compound & symmetry & system & method & remark & result & experimental value \\
\hline
SnGeO4 & C2/m & (001) surface, 7.4 Å film & HSE12 & - & calculated VBM–CBM gap 4.76 eV & - \\
monoclinic Pt$_4$S$_5$Te$_3$ & Pm & neutral sulfur vacancy (V$_{S}$) (site 5 of 5), 24-atom cell, from the pure elements & r²SCAN-L & doubtful: it includes the strain energy of another functional's geometry & energy of formation 1.64 eV & - \\
tetragonal intermetallic ZrNbGa & I4/mmm & - & SevenNet-0 (machine-learned potential) & without LO-TO splitting & highest optical phonon frequency at Γ 205 cm⁻¹ & - \\
FePt4Pd4 & I4/mmm & (110) surface, 11.6 Å film & MS1 & - & density of states N(E) averaged over approximately E$_F$ ± 0.2 eV 1.008 states/eV per atom; DOS spin polarization near E$_F$ -5.74 %; highest spin moment of any atom 3.508 μB & - \\
hexagonal MoWS$_2$Te$_2$ & P$\bar{6}$m2 & molybdenum-site niobium (Nb$_{Mo}$), 1 in 4 & rev-vdW-DF2 & - & energy of substitution -0.37 eV & - \\
monoclinic WMoSSe$_3$ & P2/m & freestanding sheet, 1 layer & optB86b-vdW & doubtful & electron affinity 3.79 eV & - \\
monoclinic CuTeSeCl & P2$_1$/c & freestanding sheet, 1 layer & HSE06+D3 & - & ionization energy 6.08 eV & - \\
CuIn3P2Te2 & P-4m2 & - & r2SCAN meta-GGA & - & lattice parameter along the a axis 4.286 angstrom; unit cell dimension c 12.17 angstrom & - \\
rhombohedral Li$_2$TeI$_6$ & R$\bar{3}$ & freestanding sheet, 2 layers & r²SCAN+D3(BJ) & - & ionization energy 6.63 eV & - \\
orthorhombic CaTiO3 & Pnma & (001) surface, 8.0 Å film & r2SCAN meta-GGA & - & calculated minimum vertical band gap 2.637 eV & bulk CaTiO3 (orthorhombic perovskite, Pnma): smallest direct gap 3.5 eV (Gamma-Gamma, approximate) \\
monoclinic intermetallic Ca$_2$Pt$_2$In$_3$Ga & Cm & calcium-site tantalum (Ta$_{Ca}$) (next to 3 Ga, 7 In and 3 Pt), 1 in 8 & PET-OMAD-S (machine-learned potential) & - & energy of substitution 2.81 eV & - \\
hexagonal intermetallic Hf$_2$Mn$_3$Ga & P6$_3$/mmc & gallium-site lead (Pb$_{Ga}$), 1 in 6 & mBEEF & doubtful: it includes the strain energy of another functional's geometry & energy of substitution 2.15 eV & - \\
tetragonal MgRh$_2$PtB (magnesium rhodium platinum boride) & P4/mmm & boron-site gallium (Ga$_{B}$), 1 in 8 & GGA-PBEsol & - & density of states N(E) averaged over approximately E$_F$ ± 0.4 eV 0.655 states/eV per atom & - \\
hexagonal intermetallic SrCd$_6$Zn$_4$ & P$\bar{6}$m2 & - & HSE06 hybrid DFT & - & density of states N(E) averaged over approximately E$_F$ ± 0.4 eV 0.260 states/eV per atom & - \\
tetragonal intermetallic Ca$_2$YCu$_2$ & P4/mbm & neutral yttrium vacancy (V$_{Y}$), 30-atom cell, from the pure elements & vdW-DF-C09 & doubtful: it includes the strain energy of another functional's geometry & energy of formation 1.52 eV & - \\
hexagonal MgV$_4$GaC$_2$ (magnesium vanadium gallium carbide) & P$\bar{6}$m2 & (11$\bar{2}$0) facet, 5.8 Å film & r2SCAN meta-GGA & - & nearest-neighbor distance averaged over all atoms 2.151 angstrom; vertical distance between the film's topmost and bottommost nuclei 4.583 angstrom; min. internuclear distance 1.888 angstrom & - \\
Cu2Sb-type MnAlGe & P4/nmm & Fe substituting for Al, 1 in 8 & DFT-LDA & doubtful: it includes the strain energy of another functional's geometry & energy of substitution 1.01 eV & - \\
orthorhombic YTaN$_2$O & Pmc2$_1$ & - & GGA-PBEsol & - & Θ$_D$ (elastic) 515.2 K & - \\
tetragonal TiAlPt$_{10}$P$_2$ (titanium aluminum platinum phosphide) & I4/mmm & - & mBEEF & - & calculated VBM–CBM gap 0.00 eV & - \\
tetragonal intermetallic LaYAg$_2$(110) surface & P4/mmm & 7.7 Å film & r2SCAN meta-GGA & - & nearest-neighbor distance averaged over all atoms 3.074 angstrom; vertical distance between the film's topmost and bottommost nuclei 5.367 angstrom; min. internuclear distance 2.971 angstrom & - \\
monoclinic Al$_5$As$_4$Sb & Cm & neutral aluminum vacancy (V$_{Al}$) (site 5 of 5), 50-atom cell, from the pure elements & PET-OMat-S (machine-learned potential) & - & energy of formation 3.32 eV & - \\
orthorhombic intermetallic Fe$_2$Pt & Pnma & neutral boron interstitial (B$_{i}$), 24-atom cell, Fe-rich & r2SCAN meta-GGA & - & energy of formation 0.88 eV & - \\
trigonal intermetallic Ag$_8$CuIn$_5$ & P3m1 & - & DFT-LDA & - & formation energy from the elements 0.08 eV per atom & - \\
monoclinic PdP$_2$S$_6$ & C2 & freestanding sheet, 3 layers & PET-MAD-S 1.6+D3(BJ) (machine-learned potential) & - & cleavage energy E$_{cl}$ 0.34 J/m^2 & - \\
rhombohedral HfZr$_4$Ti$_2$N$_7$ (hafnium zirconium titanium nitride) & R3m & nitrogen-site carbon (C$_{N}$) (site 2 of 7), 14.3% C & HISS & - & density of states N(E) averaged over approximately E$_F$ ± 0.4 eV 0.281 states/eV per atom & - \\
hexagonal intermetallic Y$_3$PtPd$_2$Sn$_3$ & P$\bar{6}$2m & - & HSE06 hybrid DFT & - & calculated VBM–CBM gap 0.00 eV & - \\
Y2V2O7 & C2/m & N substituting for O (site 3 of 3), 1 in 21 & r²SCAN+D3(BJ)-ATM & - & total spin moment m$_s$ of the cell 5 μB; highest spin moment of any atom 1.171 μB & - \\
ZrCo2P2 & I4/mmm & - & PBEsol+DMFT & - & calculated VBM–CBM gap 0.00 eV & - \\
Sc5ZrN6 & C2/m & - & r2SCAN meta-GGA & without LO-TO splitting & highest optical phonon frequency at Γ 639 cm⁻¹ & - \\
hexagonal La$_2$AgSi$_3$ (lanthanum silver silicide) & P$\bar{6}$m2 & (11$\bar{2}$0) facet, 4.2 Å film & HSE06 hybrid DFT & doubtful: it includes the strain energy of another functional's geometry & E$_{surf}$ 1.05 J/m^2 & - \\
tetragonal intermetallic Zr$_5$RhZn$_4$ & P4/mmm & neutral zinc vacancy (V$_{Zn}$) (8-fold site), 40-atom cell, from the pure elements & GGA-PBEsol & - & energy of formation 1.68 eV & - \\
tetragonal intermetallic RuPt$_{12}$Pd$_3$ & P4/mmm & neutral platinum vacancy (V$_{Pt}$) (site 4 of 5), 32-atom cell & r2SCAN meta-GGA & - & density of states N(E) averaged over approximately E$_F$ ± 0.4 eV 1.386 states/eV per atom & - \\